Calculated properties

Task: estimate the HSE06 result for neutral Mg_Zr in Mg3Zr (P4/mmm) (Zr-rich environment, 32 atoms per supercell) (remark: doubtful: it includes the strain energy of another functional's geometry).
Answer: ΔE_f 0.13 eV

Task: estimate the r2SCAN result for Zr2TaAu2 (I4/mmm).
Answer: calculated band gap E_g 0.00 eV

Task: estimate the PBEsol result for WPt14Pd (P4/mmm).
Answer: DOS within ~0.4 eV of E_F 1.198 states/eV per atom

Task: estimate the r2SCAN result for neutral V_Zn (site 1 of 3) in Cd3Zn3S5Se (P1) (24 atoms per supercell).
Answer: average outward breathing displacement of the defect's nearest neighbours 0.062 angstrom and maximum host-atom displacement 0.366 angstrom